crystal; symmetry; system; functional; result; experiment
tavorite-type FLiNiO4S; -; -; r²SCAN+U; formation enthalpy -1.94 eV per atom; -
AuF6GaSi; P3; -; r2SCAN meta-GGA; "energy above the convex hull of competing phases 60 meV/atom; cohesive energy (E_coh) 4.50 eV per atom; electronic density of states at the Fermi level N(EF) 0.07 per eV per atom"; -
Cu3VO5; P2/m; -; r²SCAN+U; "crystal density 5.67 g/cm3; energy above the convex hull of competing phases 56 meV/atom; electronic density of states at the Fermi level N(EF) 0.04 per eV per atom"; -
Hf4PtSi5; P21/m; -; r2SCAN meta-GGA; "crystal density 10.47 g/cm3; energy above the convex hull of competing phases 74 meV/atom; cohesive energy (E_coh) 6.24 eV per atom; electronic density of states at the Fermi level N(EF) 0.27 per eV per atom"; -
O2Ti-OI; Pbca; -; r2SCAN meta-GGA; theoretical band gap Eg 2.48 eV; band gap = 3.2 eV (brookite, direct)
Ge2Ni2Sc; I4/mmm; -; r2SCAN meta-GGA; bulk elastic modulus 135 GPa; -
Al2Ba2Te5; C2/c; -; r2SCAN meta-GGA; "crystal density 4.66 g/cm3; energy above the convex hull of competing phases 53 meV/atom; cohesive energy (E_coh) 3.77 eV per atom"; -
BiO4Re; Cmcm; -; r2SCAN meta-GGA; net magnetic moment μ 0.00 μB per atom; -
Co3GeNi4; R-3m; (21-31)-oriented surface; r2SCAN meta-GGA; surface energy γ 2.14 J/m2; -
BrHMn2S; I4mm; -; HSE06 hybrid DFT; theoretical minimum vertical gap between the valence and conduction bands 1.98 eV; -
AlGe; Cmcm; -; r2SCAN meta-GGA; "crystal density 4.21 g/cm3; cohesive energy (E_coh) 3.72 eV per atom; electronic density of states at the Fermi level N(EF) 0.191 per eV per atom"; -
BaTcO3; Pm-3m; u: 3.0, double counting: following, bands: r2scan, kelvin: 600; r²SCAN+DMFT at 600 K with U = 3 eV, paramagnetic; "largest long-lived local moment along one axis in paramagnetic DMFT 2.34 μ_B; largest unscreened (instantaneous) local moment along one axis within DMFT 2.64 μ_B"; -
InGaSnGe2Te; Pmma; -; r²SCAN+rVV10; "modulus of rigidity (G) 26 GPa; E-modulus 67 GPa"; -
CMn2Mo3; I4/mmm; -; r2SCAN meta-GGA; "crystal density 8.37 g/cm3; energy above the convex hull of competing phases 171 meV/atom; cohesive energy (E_coh) 5.06 eV per atom; electronic density of states at the Fermi level N(EF) 0.65 per eV per atom"; -
CsF22Fe3Ti3; P1; -; r²SCAN+U; "crystal density 2.86 g/cm3; energy above the convex hull of competing phases 64 meV/atom"; -
CaS4Y2; I-4m2; -; r²SCAN+rVV10; "crystal density 3.37 g/cm3; energy above the convex hull of competing phases 83 meV/atom; cohesive energy (E_coh) 5.68 eV per atom"; CaS4Y2 (Yb3S4 type, Pnma): density = 3.48 g/cm³ (low-temperature modification, X-ray)